First-principles data

| crystal | space group | system | method | total magnetic moment difference (cell with one vacancy minus perfect cell) [μ_B] |
|---|---|---|---|---|
| rhombohedral InGeTe2 | R-3m, #166 | V(In)^{×} defect | r2SCAN+rVV10 | 0.00 |